First-principles data

formula, system, method, remark, result
amorphous HfO₂ with 6.7 OH/nm², "reaction SiMe3(NHSiMe3) → SiMe3* + NHSiMe3* (with one of the surface's OH pulled off it and onto the Si, so that the unit has no bond to the surface; SiMe3(NHSiMe3) = hexamethyldisilazane), 1.19 nm² slab cell, gas phase at 10 Pa", transition-state theory on rev-vdW-DF2//r2SCAN+rVV10, "this method missed its lab check on sticking probabilities; a product has no bond to the surface, and might desorb; one patch of a glass that a learned potential made; the product can fall back, so it assumes a further step that takes 1 s; with estimated vibrations", "log10 of the site-normalised net rate (s⁻¹) at 150 °C, parallel reactions not considered -9.8; log10 of the site-normalised net rate (s⁻¹) at 250 °C, parallel reactions not considered -10.3; log10 of the site-normalised net rate (s⁻¹) at 350 °C, parallel reactions not considered -11.3; log10 of the site-normalised net rate (s⁻¹) at 450 °C, parallel reactions not considered -12.0"
"Cu (111), bare", "reaction [C4H9S]* + Ta(NtBu)(NMe2)3 → NMe2* + [C4H9S]Ta(NtBu)(NMe2)2 (Ta(NtBu)(NMe2)3 = (tert-butylimido)tris(dimethylamido)tantalum) at a full inhibitor layer of butanethiol (bound by BuSH → C4H9S* + ½ H2; 6.1 per nm²), 1.48 nm² slab cell, gas phase at 10 Pa", transition-state theory on rev-vdW-DF2//r2SCAN+rVV10, "not checked against measurements; a surface atom is drawn up, over an unknown barrier; an inhibitor lifts off the surface, over an unknown barrier; from a constrained structure, not a true saddle; the final products' energy is unknown; with estimated vibrations", "log10 of the site-normalised net rate (s⁻¹) at 150 °C, parallel reactions not considered -35.0; log10 of the site-normalised net rate (s⁻¹) at 250 °C, parallel reactions not considered -29.3; log10 of the site-normalised net rate (s⁻¹) at 350 °C, parallel reactions not considered -25.5"
W(110) with a (2×1) overlayer of 0.5 ML O in threefold hollow sites, "reaction [C2H6N]* + Ru(EtCp)2 → EtCp* + [C2H6N]Ru(EtCp) (Ru(EtCp)2 = bis(ethylcyclopentadienyl)ruthenium) at a full inhibitor layer of (dimethylamino)trimethylsilane (bound by SiMe3(NMe2) → SiC3H9* + C2H6N*; 1.2 per nm²), 1.70 nm² slab cell, gas phase at 10 Pa", transition-state theory on optB88-vdW//r2SCAN+rVV10, "not checked against measurements; an inhibitor lifts off the surface, over an unknown barrier; from a constrained structure, not a true saddle; the final products' energy is unknown; with estimated vibrations", "log10 of the site-normalised net rate (s⁻¹) at 150 °C, parallel reactions not considered -30.5; log10 of the site-normalised net rate (s⁻¹) at 250 °C, parallel reactions not considered -24.6; log10 of the site-normalised net rate (s⁻¹) at 350 °C, parallel reactions not considered -20.7"
"wurtzite CoO(0001) with 5.7 bridging OH per nm² (a model of cobalt's native oxide), carrying the product of O-H* + Mo(NMe2)4 → O-Mo(NMe2)3* + HNMe2", "reaction Mo(NMe2)3* + H2 → MoH(NMe2)2* + HNMe2, 1.40 nm² slab cell, gas phase at 10 Pa", transition-state theory on optB88-vdW//r2SCAN+rVV10, not checked against measurements; a higher saddle may lie on the way; its electronic state is in doubt; the precursor's own reaction is doubtful; the reference surface relaxed to a lower form; this method nearly closes the oxide's gap, "log10 of the site-normalised net rate (s⁻¹) at 150 °C, parallel reactions not considered -3.8; log10 of the site-normalised net rate (s⁻¹) at 250 °C, parallel reactions not considered -2.5; log10 of the site-normalised net rate (s⁻¹) at 350 °C, parallel reactions not considered -1.6; log10 of the site-normalised net rate (s⁻¹) at 450 °C, parallel reactions not considered -1.0"
"Ru (0001), bare", "reaction HfCl4 → HfCl3* + Cl* at a full inhibitor layer of butyltrihydroxysilane (bound by Si(nBu)(OH)3 → SiC4H11O3* + ½ H2; 5.1 per nm²), less one molecule per cell,, 1.57 nm² slab cell, gas phase at 10 Pa", transition-state theory on rev-vdW-DF2//r2SCAN+rVV10, "not checked against measurements; from a constrained structure, not a true saddle; the rate leaves out the wait in a deeper state, so may be far too fast; the reference layer relaxed to a lower form; the top may be a constrained point on the way into the layer; with estimated vibrations", "log10 of the site-normalised net rate (s⁻¹) at 150 °C, parallel reactions not considered -8.2; log10 of the site-normalised net rate (s⁻¹) at 250 °C, parallel reactions not considered -6.7; log10 of the site-normalised net rate (s⁻¹) at 350 °C, parallel reactions not considered -5.7"
amorphous SiO2 with 4.1 OH per nm², "reaction Co(CO)3(NO) → Co(CO)2(NO)* + CO at a full inhibitor layer of (dimethylamino)trimethylsilane (bound by SiMe3(NMe2) + H* → SiC3H9* + C2H7N; 2.8 per nm²), less one molecule per cell,, 1.45 nm² cell, gas at 10 Pa", transition-state theory on rev-vdW-DF2//r2SCAN+rVV10, "not checked against measurements; from a constrained structure, not a true saddle; one patch of a glass that a learned potential made; the slab has a lower form; with estimated vibrations", "log10 of the site-normalised net rate (s⁻¹) at 150 °C, parallel reactions not considered -13.1; log10 of the site-normalised net rate (s⁻¹) at 250 °C, parallel reactions not considered -10.5; log10 of the site-normalised net rate (s⁻¹) at 350 °C, parallel reactions not considered -8.7"
"Mo (110), bare", "reaction [C4H9S]* + Si(NCO)4 → NCO* + [C4H9S]Si(NCO)3 at a full inhibitor layer of butanethiol (bound by BuSH → C4H9S* + ½ H2; 5.9 per nm²), 1.54 nm² slab cell, gas phase at 10 Pa", transition-state theory on optB88-vdW//r2SCAN+rVV10, "not checked against measurements; from a constrained structure, not a true saddle; its electronic state is in doubt; the top may be a constrained point on the way into the layer; with estimated vibrations", "log10 of the site-normalised net rate (s⁻¹) at 150 °C, parallel reactions not considered -30.7; log10 of the site-normalised net rate (s⁻¹) at 250 °C, parallel reactions not considered -26.1; log10 of the site-normalised net rate (s⁻¹) at 350 °C, parallel reactions not considered -22.9"
TiN(111) surface with 1 ML of F at the lattice positions of the next N layer, "reaction MoOCl4 → MoCl4* + O* (in which further bonds part too), 0.93 nm² slab cell, gas phase at 10 Pa", transition-state theory on rev-vdW-DF2//r2SCAN+rVV10, this method missed its lab check on sticking probabilities; a structure isn't fully relaxed; includes a rearrangement of the surface; its electronic state is in doubt; other bonds change too; the path was followed in a higher electronic state; the saddle may be that of another motion, "log10 of the site-normalised net rate (s⁻¹) at 150 °C, parallel reactions not considered -0.7; log10 of the site-normalised net rate (s⁻¹) at 250 °C, parallel reactions not considered -0.9; log10 of the site-normalised net rate (s⁻¹) at 350 °C, parallel reactions not considered -0.9; log10 of the site-normalised net rate (s⁻¹) at 450 °C, parallel reactions not considered -1.6"
amorphous Si3N4 with 4.3 NH2 and 4.3 NH per nm², "reaction N-[C6H12BO2]* + Ru(EtCp)2 → N-Ru(EtCp)* + [C6H12BO2]EtCp (Ru(EtCp)2 = bis(ethylcyclopentadienyl)ruthenium) at a full inhibitor layer of pinacolborane (bound by HBpin + H* → BC6H12O2* + H2; 1.7 per nm²), 1.16 nm² cell, gas at 10 Pa", transition-state theory on ωB97M-V//r2SCAN+rVV10, "not checked against measurements; from a constrained structure, not a true saddle; its edge-sharing tetrahedra may be unusually reactive; one patch of a glass that a learned potential made; the final products' energy is unknown; the slab has a lower form; with estimated vibrations", "log10 of the site-normalised net rate (s⁻¹) at 150 °C, parallel reactions not considered -65.3; log10 of the site-normalised net rate (s⁻¹) at 250 °C, parallel reactions not considered -53.1; log10 of the site-normalised net rate (s⁻¹) at 350 °C, parallel reactions not considered -44.8"
amorphous Al₂O₃ with 7.2 OH/nm², "reaction MoCl5 → MoCl4* + Cl* at a full inhibitor layer of FC6H4NH2 (bound by FC6H4NH2 + OH* → C6H5NF* + H2O; 3.6 per nm²), 1.11 nm² slab cell, gas phase at 10 Pa", transition-state theory on optB88-vdW//r2SCAN+rVV10, "not checked against measurements; an unconfirmed saddle; one patch of a glass that a learned potential made; the adsorbed precursor is ionized, so this holds only at about one per cell; the product can fall back, so it assumes a further step that takes 1 s; the slab has a lower form; with estimated vibrations", "log10 of the site-normalised net rate (s⁻¹) at 250 °C, parallel reactions not considered -15.5; log10 of the site-normalised net rate (s⁻¹) at 400 °C, parallel reactions not considered -15.1; log10 of the site-normalised net rate (s⁻¹) at 550 °C, parallel reactions not considered -14.8"
"amorphous MoO3 with 4.1 OH per nm² (a model of molybdenum's native oxide), carrying the product of O-H* + Ru(EtCp)(dmpd) → O-Ru(EtCp)* + Hdmpd", "reaction Ru(EtCp)* + H2 → RuH(EtCp)* + H* (with that H on an atom that held the fragment), 1.46 nm² slab cell, gas phase at 10 Pa", transition-state theory on r2SCAN+rVV10, "not checked against measurements; from a constrained structure, not a true saddle; one patch of a glass that a learned potential made; the precursor's own reaction is doubtful; the product can fall back, so it assumes a further step that takes 1 s; with estimated vibrations", "log10 of the site-normalised net rate (s⁻¹) at 150 °C, parallel reactions not considered -7.7; log10 of the site-normalised net rate (s⁻¹) at 250 °C, parallel reactions not considered -8.2; log10 of the site-normalised net rate (s⁻¹) at 350 °C, parallel reactions not considered -8.5; log10 of the site-normalised net rate (s⁻¹) at 450 °C, parallel reactions not considered -8.8"
"bare cubic TaN(100), distorted", "reaction [C5H14NSi]* + Hf(NMe2)4 → NMe2* + [C5H14NSi]Hf(NMe2)3* (Hf(NMe2)4 = tetrakis(dimethylamido)hafnium) at a full inhibitor layer of (dimethylamino)trimethylsilane (bound by SiMe3(NMe2) → SiC5H14N* + ½ H2; 1.9 per nm²), 1.54 nm² cell, gas at 10 Pa", transition-state theory on optB88-vdW//r2SCAN+rVV10, "not checked against measurements; an upper limit; from a constrained structure, not a true saddle; its electronic state is in doubt; the final products' energy is unknown; the ideal slab's distortion is peculiar to this cell; the true top may be higher; with estimated vibrations", "log10 of the site-normalised net rate (s⁻¹) at 150 °C, parallel reactions not considered -28.1; log10 of the site-normalised net rate (s⁻¹) at 250 °C, parallel reactions not considered -24.4; log10 of the site-normalised net rate (s⁻¹) at 350 °C, parallel reactions not considered -21.8"
"Si(110), with one H on each top Si atom", "reaction Si-H* + MoOCl4 → Si-MoOCl3* + HCl, 1.25 nm² cell, gas at 10 Pa", transition-state theory on rev-vdW-DF2//r2SCAN+rVV10, this method missed its lab check on sticking probabilities; a lower path may exist; a spin crossing wasn't calculated; an electron probably moves on adsorption; its electronic state is in doubt, "log10 of the site-normalised net rate (s⁻¹) at 150 °C, parallel reactions not considered -9.1; log10 of the site-normalised net rate (s⁻¹) at 250 °C, parallel reactions not considered -7.0; log10 of the site-normalised net rate (s⁻¹) at 350 °C, parallel reactions not considered -5.5; log10 of the site-normalised net rate (s⁻¹) at 450 °C, parallel reactions not considered -4.3"
"Cu₂O(100) surface bearing 5.6 bridging OH groups per nm², representing the native oxide of copper", "reaction O-[C4H12NSi]* + HfCl4 → O-HfCl3* + [C4H12NSi]Cl at a full inhibitor layer of bis(dimethylamino)dimethylsilane (bound by SiMe2(NMe2)2 + H* → SiC4H12N* + C2H7N; 1.4 per nm²), less one molecule per cell,, 1.43 nm² slab cell, gas phase at 10 Pa", transition-state theory on rev-vdW-DF2//r2SCAN+rVV10, not checked against measurements; with estimated vibrations, "log10 of the site-normalised net rate (s⁻¹) at 150 °C, parallel reactions not considered -10.3; log10 of the site-normalised net rate (s⁻¹) at 250 °C, parallel reactions not considered -6.0"
amorphous RuO₂ film on Ru(0001) bearing 3.8 OH/nm² (model of the native oxide on Ru), "reaction Ru(EtCp)2 → C14H17Ru* + H* (by C-H scission; Ru(EtCp)2 = bis(ethylcyclopentadienyl)ruthenium) at a full inhibitor layer of butanethiol (bound by BuSH + OH* → C4H9S* + H2O; 3.8 per nm²), less one molecule per cell,, 1.57 nm² slab cell, gas phase at 10 Pa", transition-state theory on r2SCAN+rVV10, "not checked against measurements; an unconfirmed saddle; its electronic state is in doubt; one patch of a glass that a learned potential made; the product can fall back, so it assumes a further step that takes 1 s; the reference layer relaxed to a lower form; with estimated vibrations", "log10 of the site-normalised net rate (s⁻¹) at 150 °C, parallel reactions not considered -27.2; log10 of the site-normalised net rate (s⁻¹) at 250 °C, parallel reactions not considered -24.8; log10 of the site-normalised net rate (s⁻¹) at 350 °C, parallel reactions not considered -23.1"
hydroxyl-covered wurtzite ZnO(0001) (bridging OH coverage 5.6 nm⁻²), "reaction MoCl5 → MoCl4* + Cl* at a full inhibitor layer of aniline (bound by aniline + OH* → C6H6N* + H2O; 4.9 per nm²), less one molecule per cell,, 1.44 nm² slab cell, gas phase at 10 Pa", transition-state theory on HSE06-D3(BJ)//r2SCAN+rVV10, "not checked against measurements; from a constrained structure, not a true saddle; in the adsorbed product the ligand only bridges to the surface; its electronic state is in doubt; other bonds change too; the adsorbed precursor is ionized, so this holds only at about one per cell; the inhibitors move aside, over an unknown barrier; the polar slab has an unscreened field; the product can fall back, so it assumes a further step that takes 1 s; the top may be a constrained point on the way into the layer; the top of the way in, as none of the reaction's own was located; with estimated vibrations", "log10 of the site-normalised net rate (s⁻¹) at 250 °C, parallel reactions not considered 0.5; log10 of the site-normalised net rate (s⁻¹) at 400 °C, parallel reactions not considered -2.9; log10 of the site-normalised net rate (s⁻¹) at 550 °C, parallel reactions not considered -5.1"